{"formula": "Hf2Y2N3", "sg": "C2/m, monoclinic", "xc": "hybrid DFT (HSE06)", "density of electronic states g(E) within roughly 0.2 eV on either side of the Fermi level [states/eV per atom]": 0.246}
{"formula": "NiCo2Mo3Si3(11-20) slab", "sg": "P3m1, trigonal", "case": "3.8 Å thick layer", "xc": "DFT (r2SCAN)", "density of electronic states g(E) within roughly 0.2 eV on either side of the Fermi level [states/eV per atom]": 0.743, "spin polarization near EF [%]": 0.72, "highest spin moment of any atom [μB]": 1.611}
{"formula": "CaRh2GeP", "sg": "I4mm", "case": "(100) surface, 4.0 Å film", "xc": "hybrid DFT (HSE06)", "density of electronic states g(E) within roughly 0.2 eV on either side of the Fermi level [states/eV per atom]": 0.437}
{"formula": "BiLa3Se2(10-10) slab", "sg": "P-3m1, trigonal", "case": "3.8 Å thick layer", "xc": "DFT (PBEsol)", "remark": "doubtful", "density of electronic states g(E) within roughly 0.2 eV on either side of the Fermi level [states/eV per atom]": 0.334}
{"formula": "Zr4GeC2As", "case": "(11-20) slab, film thickness ~8 Å", "xc": "optB88-vdW", "density of electronic states g(E) within roughly 0.2 eV on either side of the Fermi level [states/eV per atom]": 0.411}
{"formula": "Ni3Cu2Ge2(10-11) slab", "sg": "R-3m, rhombohedral", "case": "10.1 Å thick layer", "xc": "r2SCAN+rVV10", "density of electronic states g(E) within roughly 0.2 eV on either side of the Fermi level [states/eV per atom]": 0.599}
{"formula": "CuNi3(100) slab", "sg": "Imm2, orthorhombic", "case": "6.1 Å thick layer", "xc": "DFT (r2SCAN)", "density of electronic states g(E) within roughly 0.2 eV on either side of the Fermi level [states/eV per atom]": 0.982, "spin polarization near EF [%]": -74.97, "highest spin moment of any atom [μB]": 0.845}
{"formula": "AgTi2(101) slab", "sg": "I4/mmm, tetragonal", "case": "14.1 Å thick layer", "xc": "HISS", "density of electronic states g(E) within roughly 0.2 eV on either side of the Fermi level [states/eV per atom]": 0.462}
{"formula": "BaInGa2Ge", "sg": "C2", "case": "(100) surface, 9.7 Å film", "xc": "mBEEF", "remark": "doubtful", "density of electronic states g(E) within roughly 0.2 eV on either side of the Fermi level [states/eV per atom]": 0.353}
{"formula": "RuPt3", "sg": "P4/mmm", "xc": "DFT (PBEsol)", "remark": "doubtful", "density of electronic states g(E) within roughly 0.2 eV on either side of the Fermi level [states/eV per atom]": 1.141}
{"formula": "AlB3P2As2", "sg": "P3m1, trigonal", "xc": "vdW-DF", "density of electronic states g(E) within roughly 0.2 eV on either side of the Fermi level [states/eV per atom]": 0.116}
{"formula": "AlNiTh(10-10) slab", "sg": "P-62m, hexagonal", "case": "6.0 Å thick layer", "xc": "DFT (r2SCAN)", "density of electronic states g(E) within roughly 0.2 eV on either side of the Fermi level [states/eV per atom]": 0.767}